First-principles data

With r2SCAN, we obtain for one impact of a neutral 50 eV Ar atom on adsorbate-free Mo(110) (impacting along the normal, in-plane distances 0.87 Å from the uppermost Mo and 0.84 Å from an Mo 2.1 Å below the top, at 0 K) (remark: not checked against measurements; one trajectory, not a mean) an energy of the relaxed post-impact slab and all outgoing species at rest, relative to the initial slab plus the isolated projectile of 2.97 eV. With harmonic transition-state theory on rev-vdW-DF2, we obtain for the transformation of surface-bound Hf(NH)Cl4 into surface-bound Hf(HCl)NCl3 on the hafnium/nitrogen-terminated (100) face of HfN (remark: this method missed its lab check on barriers; a lower path, on which other bonds change too, may exist; only an estimate, as no saddle converged) a log10 of the forward rate coefficient in s⁻¹ at 200 °C of -23.7, a log10 of the forward rate coefficient in s⁻¹ at 300 °C of -17.0, a log10 of the forward rate coefficient in s⁻¹ at 400 °C of -12.2 and a common logarithm of the rate constant of the back reaction in s⁻¹ at 300 °C of 1.9.